Computed values

Within ωB97X-D3(BJ), gaseous GeMe(SiH3) (name: methyl(silyl)germanium) is found to have a distance between the germanium and carbon atoms of 1.992 Å, a distance between the germanium and silicon atoms of 2.434 Å and a carbon–germanium–silicon angle of 92 °.
B on Si's site next to C on O's site in alpha-quartz SiO2 (space group P3221) (charge 0, spin 1/2, about C1 symmetry, nucleus: O with 2 Si at 1.61 to 1.62 Å, 2.79 Å from the atom with the most spin) was studied in r2SCAN on HSE06 geometries, where its e²qQ/h for ¹⁷O equals -4.47 MHz and its Voronoi spin population of the atom equals 0.017 electrons.
Within r2SCAN+rVV10, HNMe2 adsorbed on TiN(111), with a full layer of NH in the places of the next N (coverage 1.08 per nm², intact) (remark: an idealized termination) is found to have a shortest non-bonded adsorbate H to surface H distance of 1.99 Å.
Within r2SCAN, a Zn atom (bonded to 4 O; 2.84 Å from the defect) at interstitial H (charge +1; as a hydroxyl; nearest metals Zn at 2.4 Å, Ga at 2.6 Å, Ga at 2.6 Å, Zn at 2.8 Å and Zn at 2.8 Å) in amorphous GaZnO_x (Ga/Zn = 5/1) (remark: not checked against measurements; a learned potential made the glass; without the cell's charged background, about 0.2 eV higher per unit of positive charge; with the core hole its sign may differ) is found to have an initial-state Zn 1s core-level binding energy shift relative to the Zn average in the defect-free film of -0.28 eV and an initial-state ΔBE(Zn 1s) vs. the same atom without the defect of 0.21 eV.
Within r2SCAN+rVV10, a C atom (in CH3; bonded to 3 H, and to 3 Ru of the surface; one of 2 alike) of reacted GaMe3 (split into CH3Ga (on Ru) and 2 × CH3 (on Ru)) on bare Ru(0001) (coverage 0.99 per nm²) (remark: other products may be lower) is found to have a min. C-H bond distance of 1.11 Å, a longest C-H bond distance of 1.12 Å, a d(C–Ru_surf) of 2.29 Å and a height relative to the topmost heavy atom of the surface before adsorption of 1.7 Å.
Within r2SCAN+rVV10, an antipolar Pbca Hf0.5Zr0.5O2 (100) slab in vacuum (6 cation layers) (indexed on a 10.0 × 5.2 × 5.1 Å cell, Hf and Zr in alternate planes, 1×2 cell, bare) (remark: not checked against measurements) is found to have a mean effective coordination number CN_eff for cation plane 1 from the top surface and its counterpart from the bottom surface of 5.4, a mean effective coordination number CN_eff for cation plane 2 from the top surface and its counterpart from the bottom surface of 6.8 and a mean effective coordination number CN_eff for cation plane 3 from the top surface and its counterpart from the bottom surface of 6.9.
Within HSE06//r2SCAN+rVV10, Ge(100) slab with Cl surface coverage of 3.1 atoms per square nanometre, built from the bare p(2×2) surface with buckled dimers (1.28 nm² cell) (remark: r2SCAN+rVV10 missed its lab check on level shifts) is found to have an energy of the slab's highest occupied electronic state, with the vacuum level at zero of -6.07 eV and a LUMO level of the slab relative to vacuum of -4.96 eV.
the 8-formula-unit SrTiO3 perovskite supercell with 7 Zr substituted for Ti (one quasi-random cell, stress-free, space group P-1, pseudocubic axes a ≤ b ≤ c, single domain at 0 K and fixed strain) was studied in r2SCAN+rVV10 with PBEsol's Born charges and ε∞ (remark: this method missed its lab check; omits the quantum motion that keeps real SrTiO3 non-polar), where its lowest eigenvalue of ε(0) equals 55.6, its median eigenvalue of the static permittivity tensor εs equals 58.2 and its largest principal static dielectric constant equals 76.3.